ClTl(001) slab (#225), 12.7 Å film by PBEsol → surface formation energy 0.07 J/m2
Hf3Zr3C2N4 (P3m1), neutral C vacancy (next to 6 Zr), 36-atom cell by HSE06 → DOS within ~0.4 eV of E$_{F}$ 0.230 states/eV per atom
B$_{2}$CoMn (#26), substitutional Cr impurity at the Mn site, 25% Cr by OFR2 → DOS within ~0.4 eV of E$_{F}$ 0.700 states/eV per atom, near-E$_{F}$ spin polarization -16.49 %, M$_{tot}$ per cell 7.475 μB, maximum local spin moment 1.844 μB
Ru4NiAl2Ge3 (Cm) by r²SCAN → density ρ 9.256 g/cm³, average nearest-neighbor distance ⟨d$_{NN}$⟩ 2.521 Å, lattice parameter along the a axis 12.62 Å, cell parameter along the b axis 4.193 Å, c 5.198 Å, angle between the a and c axes of the conventional cell 106.5 °